First-principles data

Q: What does r2SCAN give for SrNiCu (space group P6̄m2)?
A: The absorption of a small sphere in water (400 to 700 nm) is 17 μm²/μm³ and the absorption of a small sphere in water (700 to 1350 nm) is 6.6 μm²/μm³.

Q: What does r2SCAN give for PdPt7Bi2As2 (space group I4/mmm)?
A: The interband ε2 (3 eV) is 13 and the interband ε2 (5 eV) is 5.7.

Task: estimate the r2SCAN result for YScS (space group Pmmn).
Answer: width of hyperbolic range 0.00 eV and mean interband ε2 from 800 to 2500 nm 28

Task: estimate the r2SCAN+U+rVV10 result for Li₂MnI₄ (space group I4̄2m).
Answer: mean Bader charge (Li) 0.90 e, mean Bader charge (Mn) 1.14 e and mean Bader charge (I) -0.73 e